homogeneous gas reaction in which Rh(CH₂CHCH₂)(CO)₂ oxidatively adds SiH₂Cl₂ to afford RhH(CH₂CHCH₂)(SiHCl₂)(CO)₂; ωB97X-D3(BJ) (remark: a species has a lower, rearranged form); 298 K reaction entropy at 1 bar: -173.3 J/(mol K); zero-point energy correction to the reaction enthalpy: 5.6 kJ mol⁻¹
formation of CrO(CH₃O)(OH)Cl₂ from CrO₂Cl₂ and CH₃OH via gas-phase addition; ωB97X-D3(BJ); 298 K reaction entropy at 1 bar: -161.7 J/(mol K); zero-point energy correction to the reaction enthalpy: 4.2 kJ mol⁻¹